{"formula": "AlCuNi2Pt9Zn3", "sg": "Pmmm, orthorhombic", "xc": "r2SCAN", "volume per atom [A^3/atom]": 14.0}
{"formula": "FNaSrTe", "sg": "P4/nmm, tetragonal", "xc": "r2SCAN+rVV10", "signed distance to the hull of all other phases (positive above) [meV/atom]": 53}
{"formula": "ErHoLuO6Y", "sg": "Ibca, orthorhombic", "xc": "r2SCAN", "remark": "4f moments left out", "magnetic moment per atom [Bohr magnetons per atom]": 0.00}
{"formula": "V3ReC3", "sg": "I-43m", "xc": "r2SCAN", "volume per atom [A^3/atom]": 9.9}
{"formula": "(0001) Fe9Zn surface", "sg": "R-3m, rhombohedral", "xc": "RPBE", "hydrogen adsorption energy calculated with the RPBE functional [eV]": -0.44, "nitrogen adsorption energy calculated with the RPBE functional [eV]": -0.85, "ΔE_H* − ΔE_N* (RPBE) [eV]": 0.41}
{"formula": "Ba8Bi2O11", "sg": "Cm, monoclinic", "xc": "r2SCAN", "bulk modulus [GPa]": 59}
{"formula": "(100) AlCo4Fe6Mn surface", "sg": "P4/nmm, tetragonal", "xc": "r2SCAN", "specific surface energy [J/m²]": 2.57}
{"formula": "CoAlO3", "sg": "R-3", "case": "no spin", "xc": "r2SCAN", "calculated density [g/cm³]": 5.22, "cohesive energy E_c [eV per atom]": 5.64}
{"formula": "Nb4S8Zn", "sg": "P6_3/mmc, hexagonal", "xc": "r2SCAN", "volume per atom [A^3/atom]": 18.6}
{"formula": "KO5Sc3", "sg": "C2/m, monoclinic", "xc": "r2SCAN+rVV10", "formation energy [eV per atom]": -3.46}
{"formula": "LaLuSe3", "sg": "Cmcm, orthorhombic", "case": "start: r²SCAN", "xc": "G₀W₀@r2SCAN", "ΔE_g (direct minus fundamental, G0W0 from r²SCAN) [eV]": 0.42}
{"formula": "RbSr2I5", "sg": "I4/mcm", "xc": "PBEsol", "G [GPa]": 9, "Young's modulus [GPa]": 22}